DFT results

Crystal  Case  Functional  Remark  Result
baddeleyite-type hafnia  Sr on the Hf site neighboring a Cu interstitial defect, charge 0, spin 1/2, about C1 symmetry, nucleus: O with 1 Cu at 1.93 Å and 3 Hf at 2.12 to 2.21 Å, 1.93 Å from the atom with the most spin  DD-PBE0 on HSE06 geometries  -  isotropic ¹⁷O hyperfine coupling a -40.2 MHz; axial ¹⁷O hyperfine coupling b (A∥ = a + 2b) -16.8 MHz; net spin on the atom (in its Voronoi cell) 0.093 electrons
Al₂O₃(0001) (α phase, hydroxylated, terminal OH: 5.1 nm⁻², bridging OH: 5.1 nm⁻²)  intact adsorbed aniline, areal coverage of 0.73 per square nanometer  r2SCAN on r2SCAN+rVV10 geometries  at best metastable, as a reacted form is lower; a bond of the surface opens  shift of the vacuum level by the adsorbate (relative to the adsorbate-free surface) -1.28 eV
H-terminated Si(100)-(2×1) (one H per dimer atom)  etch step (*Si)SiI3 → *SiI + SiI2(g) (SiI2 leaving; once the site has reacted with 2 HI), 1.18 nm² slab model  r2SCAN+rVV10  its k-points omit Γ, so the gap may be too wide  computed gap of the thin slab with its surface states (before the step) 1.79 eV
amorphous Ga2O3  O atom (of a hydroxyl; neighbours Ga at 1.87 Å (which has 4 O), Ga at 1.98 Å (5 O); H at 0.967 Å; 0.97 Å from the defect) at interstitial H (charge +1; as a hydroxyl; nearest metals Ga at 2.4 Å, Ga at 2.4 Å, Ga at 2.8 Å, Ga at 3.0 Å and Ga at 3.3 Å), 1 eV broadening, energy scale calibrated to ZnO's measured peak  r2SCAN with a full core hole  not checked against measurements; a learned potential made the glass  peak cross-section of the O K-edge absorption (1st of 3 peaks) 1.55 Mb; peak cross-section of the O K-edge absorption (2nd of 3 peaks) 0.97 Mb; peak cross-section of the O K-edge absorption (3rd of 3 peaks) 0.76 Mb
reaction Rh(EtCp)(cod)* + O* → Rh(cyclo[C(CHCH3)CHCHCHCH])(cod)* + OH* on Rh(211) precovered with 7.9 O per nm²  1.78 nm² cell, cod: 1,5-cyclooctadiene  rev-vdW-DF2  the layer rearranges into a higher form than its reference, and a lower one may exist  C-H distance in the transition state (breaking bond) 1.31 Å; H-O distance in the transition state (forming bond) 1.29 Å; magnitude of the transition state's imaginary frequency (rigid slab) 1134 cm-1; net Bader charge on the adsorbate in the transition state 0.07 e; zero-point correction to the forward barrier -0.15 eV
a single Cr adatom on Ta(110)  -  RPBE  the same calculation in r2SCAN+rVV10 missed its lab check on metal adatoms  adsorption energy from the free atom (negative if bound) -2.896 eV
the reaction CH2CHCH2* + O* → CH2CHCH* + OH* on Pt(111)  -  optB88-vdW//rev-vdW-DF2  not checked against measurements  reaction energy (each species adsorbed separately) 0.22 eV
N/Mo(110) at a coverage of 3.6 atoms/nm²  recoil ejection of MoN from the surface, kick along the outward normal to the group MoN as a whole with ligands that it shared with its neighbours, which has 10 Mo-Mo and 2 N-Mo bonds to the surface and whose Mo lies 1.08 Å below the highest atom, 0.84 nm² cell at 0 K  r2SCAN+rVV10 on r2SCAN geometries  the same calculation in r2SCAN missed its lab check on differences between elements' cohesive energies  frozen-atom removal energy (to take neutral MoN far away with every atom frozen) 11.36 eV
[Sc(C₄H₅O₆)(H₂O)₆]²⁺(aq)  dodecahedral, singlet, ligand bound by 1 alcohol OH and 1 carboxyl O, protonated at alcohol O, carboxyl O and coordinated alcohol O; ligand, in any protonation state: L-tartrate  B3LYP-D4/C-PCM with no outer waters  -  O-H bond length of the most positive H 0.970 Å; zero-point energy 670.1 kJ/mol; coordination number of Sc 8
Ru at the coincidence interface of Rh(111) with TiN(001)  substituting on the most compressed Rh site, one solute atom per 1.00 nm², matched at 16:11 surface cells, rotated by 4.3°, TiN strained by 2.4% and -0.8%  r²SCAN  not checked against measurements; an idealized interface, with no sites tried inside the TiN  segregation energy from a substitutional site in bulk Rh (negative if bound) 0.03 eV
H₁₂Si₁₀₈ model of a-Si:H with 10% H  reaction Si-Si + HCl → Si-Cl + H-Si of one molecule with one Si-Si bond, at one 2.33 Å bond selected for its low-energy transition state, attacked Si coordinated to 4 Si, leaving Si to 4 Si at 89°, 111° and 134° to that bond  r2SCAN+rVV10  this method missed its lab check on reaction energies; a learned potential made the glass; some cells of the glass have a lower form  free energy of reaction (each gas at 1 bar, 25 °C) 0.24 eV; free energy of reaction (each gas at 1 bar, 400 °C) 0.79 eV; free energy of reaction (each gas at 1 bar, 900 °C) 1.49 eV
a-In–Ga–Zn–O with cation ratio In:Ga:Zn = 2:3:1  Ga atom (with a share of the trapped electrons; neighbours O at 1.92, 1.92 and 1.93 Å; nearest metal Zn at 2.54 Å; 1.42 Å from the defect) at an O vacancy with one H 2.5 Å away (charge -1; as H on metal; the missing O was bonded to 2 Ga and 1 Zn; the metals nearest to the vacant site are Ga at 1.4 Å, Zn at 1.6 Å, Ga at 2.9 Å, Ga at 3.4 Å and Zn at 3.4 Å)  r²SCAN  such values missed their lab check; a learned potential made the glass; metals trap two of the electrons, and in HSE06 such forms are almost never as stable as charge +1  quadrupole coupling C_Q of ⁷¹Ga -28.6 MHz; field-gradient asymmetry η 0.62